First-principles data

Calculations on Mg on Hf's site next to W on Hf's site in monoclinic HfO2 (P21/c) (charge -2, spin 1, about C1 symmetry, nucleus: W with 7 O at 1.96 to 2.22 Å, part of the defect and with the most spin) with DD-PBE0 on HSE06 geometries yield a local spin population from Voronoi analysis of 1.489 electrons.

Calculations on an Ag_{Si} center in β-Si₃N₄ (charge -1, spin 1, about Cs symmetry, nucleus: Ag with 4 N at 2.02 to 2.08 Å, part of the defect and with the most spin) with r²SCAN on HSE06 geometries yield a local spin population from Voronoi analysis of 0.607 electrons.

With PBEsol on HSE06 geometries, we obtain for an As-for-Si substitution adjacent to a vanadium-for-Si substitution in 4H-SiC (#186) (4H polytype, charge 0, spin 1, on the hexagonal site of Si and the quasi-cubic site of Si, about Cs symmetry, nucleus: Si with 4 C at 1.84 to 1.90 Å, 3.1 Å from the atom with the most spin, mean of 2 alike) a local spin population from Voronoi analysis of 0.012 electrons.

Calculations on a Cd_{Si} center in α-quartz SiO₂ (charge +2, spin 2, about C2 symmetry, nucleus: Cd with 4 O at 2.12 to 2.13 Å, part of the defect, 2.12 Å from the atom with the most spin) with r²SCAN on HSE06 geometries (remark: a lower, rearranged state exists; the ground state is unsure) yield a local spin population from Voronoi analysis of 0.024 electrons.

With r²SCAN on HSE06 geometries, we obtain for a Se_{C} center in diamond (C) (charge -1, spin 1/2, about Cs symmetry, nucleus: C with 4 C at 1.52 to 1.56 Å, 2.56 Å from the atom with the most spin) (remark: this charge is never the stable one; probably depends on the cell's size) a local spin population from Voronoi analysis of 0.013 electrons.

With PBEsol on HSE06 geometries, we obtain for the (Ga_{Hf}–v_{O}) defect complex in ordered Hf₀.₅Zr₀.₅O₂ (#7) (polar orthorhombic phase, Hf and Zr in alternate (001) planes, charge +2, spin 1/2, on the O site with 2 Hf and 1 Zr at a mean 2.11 Å, about C1 symmetry, nucleus: Hf with 7 O at 2.01 to 2.41 Å, 2.41 Å from the atom with the most spin) a local spin population from Voronoi analysis of -0.007 electrons.

With r²SCAN on HSE06 geometries, we obtain for N on B's site in h-BN (P63/mmc) (at the measured lattice, charge -1, spin 1/2, about Cs symmetry, nucleus: N with 2 B at 1.38 Å, 2.19 Å from the atom with the most spin) (remark: a lower, rearranged state exists) a local spin population from Voronoi analysis of 0.182 electrons.

Calculations on the (Si_{Al}–Y_{Al}) defect complex in AlN (charge 0, spin 1/2, about C1 symmetry, nucleus: Si with 4 N at 1.76 to 1.87 Å, part of the defect and with the most spin) with DD-PBE0 on HSE06 geometries yield a local spin population from Voronoi analysis of 0.239 electrons.

Calculations on the (Ge_{Si}–Te_{Si}) defect complex in Si (charge +1, spin 1/2, about C3v symmetry, nucleus: Si with 3 Si at 2.33 to 2.34 Å and 1 Te at 2.64 Å, 4.39 Å from the atom with the most spin, mean of 3 alike) with DD-PBE0 on HSE06 geometries (remark: probably depends on the cell's size; sensitive to the k-mesh) yield a local spin population from Voronoi analysis of 0.078 electrons.

Calculations on the (v_{Ge}–Fᵢ) defect complex in Ge (at the measured lattice, charge 0, spin 1/2, about Cs symmetry, nucleus: Ge with 4 Ge at 2.44 to 2.47 Å, 6.08 Å from the atom with the most spin, mean of 2 alike) with r²SCAN on HSE06 geometries (remark: sensitive to the k-mesh) yield a local spin population from Voronoi analysis of 0.017 electrons.

Calculations on Nb on Si's site in zinc-blende SiGe (F-43m) (an ordered alloy, charge 0, spin 1/2, about D2d symmetry, nucleus: Nb with 4 Ge at 2.54 Å, part of the defect and with the most spin) with DD-PBE0 on HSE06 geometries yield a local spin population from Voronoi analysis of 0.836 electrons.

With r²SCAN on HSE06 geometries, we obtain for the (Ca_{Zr}–F_{O}) defect complex in monoclinic ZrO₂ (#14) (charge 0, spin 1/2, on the O site with 3 Zr at a mean 2.09 Å, about C1 symmetry, nucleus: Zr with 7 O at 2.05 to 2.30 Å, 4.03 Å from the atom with the most spin) (remark: this charge is never the stable one) a local spin population from Voronoi analysis of 0.006 electrons.